Computed values

Within SCAN+rVV10, Mn₂MgF₆(101̄1) surface (R3̄, #148) (film 9.2 angstroms in thickness) is found to have an ionisation energy of 6.20 eV.

BeK₂Rb₂As₂(112̄0) surface (R3̄m, #166) (film 14.2 angstroms in thickness) was studied in mBEEF, where its ionisation energy equals 2.82 eV.

Within PBEsol, platinum disulfide(001) surface (Fd3̄m, #227) (film 12.5 angstroms in thickness) is found to have an ionisation energy of 5.52 eV.

Ga₃InPAs₃(010) surface (P1, #1) (film 8.1 angstroms in thickness) was studied in HSEsol, where its ionisation energy equals 5.50 eV.

A sheet of HfPt3S8 (C2/m) (2 layers) was studied in r2SCAN+D3(BJ), where its ionisation energy equals 6.29 eV.

A nanosheet of Hf₂S₃Se (P2₁/m, #11) (3L) was studied in MGGAC (remark: doubtful), where its ionisation energy equals 6.77 eV.

Within LDA, HfGeN₂O(010) surface (Cc, #9) (film 9.3 angstroms in thickness) (remark: doubtful: the cells may differ in a second way, such as a distortion that only some of them made, so their differences needn't come from the stated change) is found to have an ionisation energy of 4.62 eV.

Within HSE06, CaP₄(010) surface (P2₁/c, #14) (film 12.9 angstroms in thickness) is found to have an ionisation energy of 4.79 eV.

Within PBEsol, the (11-20) surface of CaGeSeO6 (P312) (7.3 Å film) is found to have an ionisation energy of 7.16 eV.

Within r2SCAN, the (11-20) surface of In3Al2Sb5 (R3m) (4.5 Å film) is found to have an ionisation energy of 5.17 eV.

Within HISS, a (001)-oriented film of MgAs₂ (approximately 8 Å thick, with P on the outermost As sites) is found to have an ionisation energy of 5.09 eV.

Sn₂ZnBeAs₄(100) surface (I4̄2m, #121) (film 14.4 angstroms in thickness) was studied in HSEsol, where its ionisation energy equals 4.59 eV.

Within PBEsol, a (001)-oriented film of indium diiodide (approximately 11 Å thick, with Br on the outermost I sites) is found to have an ionisation energy of 6.10 eV.

The (100) surface of InAlTe3 (P21/c) (12.4 Å film) was studied in r2SCAN, where its ionisation energy equals 5.71 eV.

zinc diarsenide(001) surface (P4₃2₁2, #96) (film 4.8 angstroms in thickness) was studied in HSEsol, where its ionisation energy equals 5.29 eV.

VNiO₄(001) surface (C2/m, #12) (film 6.0 angstroms in thickness) was studied in r2SCAN, where its ionisation energy equals 7.04 eV.

A (010)-oriented film of Ga₂HgSe₂ (~9 Å thick ({11-20} of the parent hexagonal lattice), outermost Se replaced by S) was studied in sX-LDA, where its ionisation energy equals 5.18 eV.

Within HLE17, the (100) surface of SrO2 (Immm) (6.3 Å film) is found to have an ionisation energy of 4.36 eV.

Bi₂S₂Se(010) surface (Immm, #71) (film 8.3 angstroms in thickness) was studied in r2SCAN, where its ionisation energy equals 5.47 eV.

Within r2SCAN, NbSr₂N₃(001) surface (C2/c, #15) (film 12.5 angstroms in thickness) is found to have an ionisation energy of 4.10 eV.

Within PBEsol+D3(BJ), a neutral Se vacancy (next to 3 Ga) in a sheet of InGa3Se3S (48-atom cell) is found to have an ionisation energy of 5.54 eV.

Within HSE06@PBE, Mg₂SSe(100) surface (Pmmn, #59) (film 3.8 angstroms in thickness) is found to have an ionisation energy of 6.05 eV.

Within LDA, a nanosheet of Sb₃AsS₆ (remark: doubtful) is found to have an ionisation energy of 5.51 eV.

InAgSeTe(010) surface (Cc, #9) (film 8.8 angstroms in thickness) was studied in sX-LDA, where its ionisation energy equals 6.02 eV.